According to LC-ωPBE-D3(BJ)/SMD//B3LYP-D4, the aqueous cleavage of the Si-H bond of Si(SiH3)2F-H (a cluster model of silicon) by OH⁻ with N(CH3)4⁺ (3 further explicit waters, etchant at 1 mol/L, its parts already together, associative path) (remark: this method missed its lab check) has an effective activation Gibbs energy at 25 °C (maximum rise above the lowest preceding minimum, reactants included) of 50.1 kJ mol⁻¹ and a log10 of the pseudo-first-order Eyring rate constant per bond in s⁻¹ at 25 °C and 1 mol/L preassociated etchant of 4.0.

At the ωB97M-V/C-PCM//B3LYP-D4 level, Si–N bond scission in aqueous Si(NH₂)₃-NHBH₂, a molecular model of SiBN, by H2O with the aid of H₃PO₄ (explicit solvation by 3 further H2O, 1 mol dm⁻³ etchant, associative mechanism as an alternative to the lowest route found) (remark: this method missed its lab check; ωB97M-V's Si-N barriers are far below those from measured etch rates) shows an effective activation Gibbs energy at 25 °C (maximum rise above the lowest preceding minimum, reactants included) of 122.3 kJ mol⁻¹.

According to ωB97M-V/C-PCM//B3LYP-D4, the aqueous cleavage of the Si-Si bond of Si(OSiH3)2(SiH3)-SiH3 (a cluster model of silicon under its native oxide) by F⁻ (1 M etchant, 3 more waters treated explicitly, associative channel) (remark: this method missed its lab check; B3LYP-D4 and ωB97M-V disagree, so the saddle may be misplaced) has an effective activation Gibbs energy at 25 °C (maximum rise above the lowest preceding minimum, reactants included) of 49.3 kJ mol⁻¹ and a log10 k (Eyring, per bond, k in s⁻¹, 25 °C, 1 M etchant) of 4.2.

At the LC-ωPBE-D3(BJ)/SMD//B3LYP-D4 level, the aqueous-phase hydrolysis of the Hf-O linkage by water in the Hf(OH)₃-OHf(OH)₃ cluster representing HfO₂ (pure-water hydrolysis, 4 explicit water molecules added) (remark: this method missed its lab check; the metal has fewer neighbors than in many solids, so may react far more easily than its film; the metal may hold too few waters; ωB97M-V's barriers on metals are below measured ones; forms with a further bridge, which can be much lower, were left out) shows an effective activation Gibbs energy at 25 °C (maximum rise above the lowest preceding minimum, reactants included) of 59.5 kJ mol⁻¹ and a log10 of the pseudo-first-order Eyring rate constant per bond in s⁻¹ at 25 °C in pure water of 2.4.

At the ωB97M-V/SMD//B3LYP-D4 level, H₃O⁺-mediated Ge–Si bond hydrolysis in Ge(SiH₃)₂(OH)–SiH₃ (SiGe cluster model) in aqueous solution (+3 explicit H2O, [etchant] = 1 mol/L, alternative to the lowest-barrier path, dissociative) (remark: this method missed its lab check; rough, as a constrained structure stands in for a saddle; probably too high, as the hydronium must stay beside the bond; ωB97M-V's barriers for Ge and SiGe are far above those from measured etch rates) shows an effective activation Gibbs energy at 25 °C (maximum rise above the lowest preceding minimum, reactants included) of 195.3 kJ mol⁻¹.

According to r²SCAN-D4/SMD//B3LYP-D4, W–O bond cleavage in WO₂(OH)-OWO₂OH (a cluster model of WO₃) by OH⁻ in aqueous solution (2 extra explicit H2O, [etchant] = 1 M, hydrolysis pathway) (remark: this method missed its lab check; rough, as its top isn't a saddle; the metal has fewer neighbors than in many solids, so may react far more easily than its film; the metal may hold too few waters; ωB97M-V's barriers on metals are below measured ones; forms with a further bridge, which can be much lower, were left out) has an effective activation Gibbs energy at 25 °C (maximum rise above the lowest preceding minimum, reactants included) of 26.3 kJ mol⁻¹ and a log10 k (Eyring, per bond, k in s⁻¹, 25 °C, 1 M etchant) of 8.2.

At the ωB97M-V/C-PCM//B3LYP-D4 level, the ring opening of Si(OH)₂O(SiH₂O), a cluster model of strained SiO₂, by OH⁻ in aqueous solution at the Si–O bond of Si(OH)₂-O (second alternative to the lowest reaction path found, via an associative mechanism, 3 extra explicit waters, c(etchant) = 1 mol/L) (remark: this method missed its lab check) shows an effective activation Gibbs energy at 25 °C (maximum rise above the lowest preceding minimum, reactants included) of 46.9 kJ mol⁻¹.

At the ωB97M-V/C-PCM//B3LYP-D4 level, the reaction SiH₂(SiH₃)-SiH₃ + H2O (Si-Si cleavage, aqueous, Si cluster model) (+2 explicit H2O, pure H2O, direct, no adduct, not the lowest path found) (remark: this method missed its lab check; rough, as a constrained structure stands in for a saddle) shows an effective activation Gibbs energy at 25 °C (maximum rise above the lowest preceding minimum, reactants included) of 170.7 kJ mol⁻¹.

According to LC-ωPBE-D3(BJ)/SMD//B3LYP-D4, the oxidation of the Si–H bond in SiH(OH)₂-H by peracetic acid in aqueous solution (reactants plus 3 explicit H2O, etchant conc. 1 M, multistep oxidative route) (remark: this method missed its lab check) has an effective activation Gibbs energy at 25 °C (maximum rise above the lowest preceding minimum, reactants included) of 113.9 kJ mol⁻¹ and a log10 k (Eyring, per bond, k in s⁻¹, 25 °C, 1 M etchant) of -7.2.

At the ωB97M-V/SMD//B3LYP-D4 level, rupture of the Si-O bond between SiF₃ and OAl(OH)₃ in the monoanionic Al silicate cluster by HF in water (1 M etchant, 3 more waters treated explicitly, associative channel) (remark: this method missed its lab check; the metal has fewer neighbors than in many solids, so may react far more easily than its film; the metal may hold too few waters; forms with a further bridge, which can be much lower, were left out) shows an effective activation Gibbs energy at 25 °C (maximum rise above the lowest preceding minimum, reactants included) of 31.8 kJ mol⁻¹ and a log10 k (Eyring, per bond, k in s⁻¹, 25 °C, 1 M etchant) of 7.2.

According to PBE0-D3(BJ)/SMD//B3LYP-D4, the Si-Si bond of the silicon native-oxide cluster model SiH(OSiH₃)(SiH₃)-SiH₃ undergoing oxidation by H₂O₂ plus HCl in aqueous solution (3 more H2O in the explicit shell, preassociated etchant at 1 mol/L, alternative to the lowest route, oxidation via several elementary steps) (remark: this method missed its lab check) has an effective activation Gibbs energy at 25 °C (maximum rise above the lowest preceding minimum, reactants included) of 111.1 kJ mol⁻¹.

At the LC-ωPBE-D3(BJ)/SMD//B3LYP-D4 level, the aqueous oxidation of the Ge-Ge bond of GeH(GeH3)(OH)-GeH3 (a cluster model of germanium) by H2O2 with NH3 (3 further explicit waters, etchant at 1 mol/L, its parts already together, one-step oxidation) (remark: this method missed its lab check; ωB97M-V's barriers for Ge and SiGe are far above those from measured etch rates) shows an effective activation Gibbs energy at 25 °C (maximum rise above the lowest preceding minimum, reactants included) of 135.3 kJ mol⁻¹ and a log10 of the pseudo-first-order Eyring rate constant per bond in s⁻¹ at 25 °C and 1 mol/L preassociated etchant of -10.9.

At the ωB97M-V/C-PCM//B3LYP-D4 level, the aqueous cleavage of the Si-H bond of SiH2(CH3)-H (a cluster model of hydrogen-rich SiC or SiCO) by HF2⁻ (3 further explicit waters, etchant at 1 mol/L, an alternative to the lowest path found, direct path with no adduct) (remark: this method missed its lab check) shows an effective activation Gibbs energy at 25 °C (maximum rise above the lowest preceding minimum, reactants included) of 94.8 kJ mol⁻¹.

According to ωB97M-V/C-PCM//B3LYP-D4, the aqueous oxidation of the Si-Si bond of SiH-Si under the dimer of a nine-atom cage cut from Si(100) and capped with H (a cluster model of silicon) by peracetic acid (reactants plus 3 explicit H2O, etchant conc. 1 M, multistep oxidative route) (remark: this method missed its lab check) has an effective activation Gibbs energy at 25 °C (maximum rise above the lowest preceding minimum, reactants included) of 118.8 kJ mol⁻¹ and a log10 k (Eyring, per bond, k in s⁻¹, 25 °C, 1 M etchant) of -8.0.

According to PBE0-D3(BJ)/SMD//B3LYP-D4, H₃PO₄-induced Ge–F bond rupture in Ge(OH)₃-F in aqueous media (1 M etchant, 3 more waters treated explicitly, associative channel) (remark: this method missed its lab check) has an effective activation Gibbs energy at 25 °C (maximum rise above the lowest preceding minimum, reactants included) of 40.8 kJ mol⁻¹ and a log10 k (Eyring, per bond, k in s⁻¹, 25 °C, 1 M etchant) of 5.6.

At the LC-ωPBE-D3(BJ)/SMD//B3LYP-D4 level, the aqueous cleavage of the Zr-O bond of Zr(OSiH3)2(OH)-OSiH3 (a cluster model of a silicate of Zr) by F⁻ (3 further explicit waters, etchant at 1 mol/L, an alternative to the lowest path found, a path on which the metal first binds the new group) (remark: this method missed its lab check; the metal has fewer neighbors than in many solids, so may react far more easily than its film; the metal may hold too few waters; ωB97M-V's barriers on metals are below measured ones; forms with a further bridge, which can be much lower, were left out) shows an effective activation Gibbs energy at 25 °C (maximum rise above the lowest preceding minimum, reactants included) of 79.0 kJ mol⁻¹.